Simulation summary

crystal  symmetry  system  functional  remark  result  measured
Ge₂SbInTe₅  P3m1  +2.4% biaxial strain in the (0001) plane  r2SCAN+rVV10  -  density of states within about 0.4 eV of the Fermi level 0.222 states/eV per atom; energy relative to the unstrained cell 7.122 meV/atom; mean in-plane stress, positive in tension 1.658 GPa  -
intermetallic IrAgCuAl₉  P4mm  +0.75% biaxial strain in the (001) plane  PBEsol+SOC  -  density of states within about 0.4 eV of the Fermi level 0.347 states/eV per atom  -
lacunar spinel V₄GeS₈  -  -  PBE  -  density of states within about 0.4 eV of the Fermi level 0.474 states/eV per atom; spin polarisation near the Fermi level -21.26 %; largest spin moment on one atom 0.852 μB  ordered moment = 0.5 μB (for V, neutron diffraction)
intermetallic W₄Mo₂Ir₃Ag₃  Pm  -  r²SCAN  -  density of states within about 0.4 eV of the Fermi level 0.613 states/eV per atom  -
VCo₂NiSi₂ (vanadium cobalt nickel silicide)  P2₁/m  -0.5% uniaxial strain along [001]  LAK  -  density of states within about 0.4 eV of the Fermi level 0.751 states/eV per atom  -
In₆BP₅As₂  I4mm  -  r²SCAN  -  density of states within about 0.4 eV of the Fermi level 0.325 states/eV per atom  -
B2 MnNi  Pm-3m  +1.2% biaxial strain in the (110) plane  PBE+rVV10L  not the ground state  density of states within about 0.4 eV of the Fermi level 0.838 states/eV per atom; largest spin moment on one atom 3.440 μB  -
Ni2AuSn  Fm-3m  -  r²SCAN  -  density of states within about 0.4 eV of the Fermi level 0.509 states/eV per atom  -
Hf₅TaCN₅  P3m1  at 8 GPa  r²SCAN  -  density of states within about 0.4 eV of the Fermi level 0.266 states/eV per atom  -
intermetallic TiNb  Cmmm  -  rev-vdW-DF2  -  density of states within about 0.4 eV of the Fermi level 1.620 states/eV per atom  -
Mo₃SnS₈ (molybdenum tin sulfide)  P-6m2  -  LDA  -  density of states within about 0.4 eV of the Fermi level 0.085 states/eV per atom  -
TiMo₂PtS₈ (titanium molybdenum platinum sulfide)  P3m1  -  PBEsol  doubtful  density of states within about 0.4 eV of the Fermi level 0.330 states/eV per atom  -
HfMn₃Fe₃SiGe₅  P2  +1.6% biaxial strain in the (100) plane  vdW-DF-cx  -  density of states within about 0.4 eV of the Fermi level 0.704 states/eV per atom; spin polarisation near the Fermi level -23.27 %; largest spin moment on one atom 1.865 μB  -
α-tin(II) oxide  -  started as P4/nmm  PBE+D3(BJ)  -  density of states within about 0.4 eV of the Fermi level 0.044 states/eV per atom; shear modulus (Hill average) 25.84 GPa; Young's modulus (Hill average) 64.19 GPa; elastic constant C11 93.26 GPa; elastic constant C12 82.70 GPa; elastic constant C13 13.90 GPa  -
ZrPdNi₂Si₄ (zirconium palladium nickel silicide)  Pm  +4.5% biaxial strain in the (001) plane, other dimensions held  PBEsol  -  density of states within about 0.4 eV of the Fermi level 0.464 states/eV per atom; energy relative to the unstrained cell 54.82 meV/atom; mean in-plane stress, positive in tension 12.47 GPa  -
HfZr₂N₃ (hafnium zirconium nitride)  P6₃/mmc  -  PBE  -  density of states within about 0.4 eV of the Fermi level 0.261 states/eV per atom  -